Calculated properties

## CoGeHf (Pnma, #62)
TM results
density of states within about 0.4 eV of the Fermi level: 0.686 states/eV per atom